Calculated properties

Cu (space group No. 225), kink site on a step edge running along [011] on the (100) face, unreconstructed, from the vicinal (29 -5 3) surface with kinks 10.1 Å apart and terraces 9.1 Å wide by r2SCAN+rVV10 on rescaled PBEsol geometries (remark: this method missed its lab check; not converged with the slab's thickness or the k-mesh) -> kink creation energy 139 meV, estimated mean kink–kink distance for noninteracting thermal kinks at T = 25 °C 29 nm, estimated mean kink–kink distance for noninteracting thermal kinks at T = 200 °C 4.1 nm, estimated mean kink–kink distance for noninteracting thermal kinks at T = 400 °C 1.6 nm